amorphous-phase MgSiO3, reaction Si-O + HBr → Si-Br + H-O of one molecule with one Si-O bond, attack on Si with 4 O ligands, at one bond of length 1.64 Å selected for a low TS, leaving O attached to 2 Si and 1 Mg at 124° and 130° relative to the bond by r²SCAN on r²SCAN+rVV10 geometries (remark: barely checked against measurements; a learned potential made the glass; other bonds change too; probably about 0.2 eV too low, to judge by coupled cluster on molecules; the search is unsure in glasses with a metal) -> transition-state energy (relative to the free gas and the empty glass) 2.31 eV
α-quartz SiO2(0001) with 9.7 geminal silanols per nm², etch step (*O)2SiF(OH) + HF(g) + HF(g) → (*O)SiF2(OH) + *OH + HF(g) (HF breaking the Si-O back bond, with a second HF as the proton's relay), 1.44 nm² cell by ωB97M-V//r²SCAN+rVV10 with a CCSD(T) cluster correction (remark: r2SCAN+rVV10 missed its lab check on barriers; a higher saddle may lie on the way; the saddle may be that of another motion) -> transition-state energy (relative to the separated reactants) 0.80 eV
non-crystalline SiOₓ of composition x = 1.75 (Si40O70 cell), reaction Si-O + H2 → Si-H + H-O of one molecule with one Si-O bond, averaged over 3 representative bonds by PBE0-D3(BJ) on r²SCAN+rVV10 geometries (remark: barely checked against measurements; the glass is a bond-switching model; probably about 0.2 eV too low, to judge by coupled cluster on molecules) -> transition-state energy (relative to the free gas and the empty glass) 2.70 eV, activation barrier (from the molecule's lowest state beside the bond) 2.67 eV
borosilicate glass with an atomic ratio B:Si = 4:15 (modeled as Si30B8O72), reaction B-O + HCl → B-Cl + H-O of one molecule with one B-O bond, one representative 1.36 Å B–O bond in a 149° B–O–Si linkage, with 3 O ligands on the attacked B and 1 B and 1 Si on the leaving O by r²SCAN on r²SCAN+rVV10 geometries (remark: barely checked against measurements; the glass is a bond-switching model; probably about 0.2 eV too low, to judge by coupled cluster on molecules; the attacked bond doesn't fully break) -> transition-state energy (relative to the free gas and the empty glass) 1.10 eV, activation barrier (from the molecule's lowest state beside the bond) 1.12 eV
amorphous-phase SnO2, reaction Sn-O + H2 → Sn-H + H-O of one molecule with one Sn-O bond, for one 2.05 Å Sn–O bond chosen for its low-energy transition state, attacked Sn coordinated by 5 O, leaving O by 3 Sn, Sn–O–Sn angles 102° and 131° to that bond by r²SCAN+rVV10 (remark: barely checked against measurements; a learned potential made the glass; other bonds change too; probably about 0.2 eV too low, to judge by coupled cluster on molecules; the search is unsure in glasses with a metal; reducing the cations instead may be far more favourable; the H passes by way of another atom; the attacked bond doesn't fully break) -> transition-state energy (relative to the free gas and the empty glass) 0.49 eV, activation barrier (from the molecule's lowest state beside the bond) 0.14 eV
Si(111):Cl with one Cl per top Si, etch step (*Si)2SiCl2 + Cl(g) → (*Si)SiCl3 + *Si• (Cl• breaking the Si-Si back bond; once the site has reacted with 1 Cl2), surface unit cell of 1.15 nm² by rev-vdW-DF2//r²SCAN+rVV10 (remark: r2SCAN+rVV10 missed its lab check on barriers; an adsorbed atom starts beneath the surface; includes the strain of a crowded layer; semilocal DFT tends to lower or remove radicals' barriers; without the halogen atom's spin-orbit coupling) -> transition-state energy (relative to the separated reactants) -0.35 eV
OSG (SiCOH) with a Si-CH2-Si to Si-O-Si ratio of 1:3 (Si32C16O48H32 cell), reaction Si-O + CH3OH → Si-OCH3 + H-O of one molecule with one Si-O bond, attack at Si bearing 3 O and 1 C, leaving O attached to 2 Si with a bond angle of 135°, at one 1.64 Å bond selected for a low-energy product by rev-vdW-DF2 on r²SCAN+rVV10 geometries (remark: barely checked against measurements; the glass is a bond-switching model; probably about 0.2 eV too low, to judge by coupled cluster on molecules) -> transition-state energy (relative to the free gas and the empty glass) 1.07 eV, activation barrier (from the molecule's lowest state beside the bond) 1.46 eV
organosilicate glass (SiCOH) with one methyl group to each Si (modelled as Si22C22O33H66), reaction Si-CH3 + CH3OH → Si-OCH3 + CH4 of one molecule with one Si-CH3 bond, at one 1.85 Å bond picked for a low transition state, with the attacked Si bonded to 2 O and 2 C, and the leaving C to 3 H and 1 Si at angles of 111°, 111° and 112° to the bond by r²SCAN+rVV10 (remark: barely checked against measurements; the glass is a bond-switching model; probably about 0.2 eV too low, to judge by coupled cluster on molecules) -> transition-state energy (relative to the free gas and the empty glass) 1.43 eV, activation barrier (from the molecule's lowest state beside the bond) 1.82 eV